TaMn₄Ru (F4̄3m) was studied in MACE-MPA-0 (machine-learned potential), where its lowest zone-center optical phonon frequency (negative if imaginary) equals -45.40 cm-1.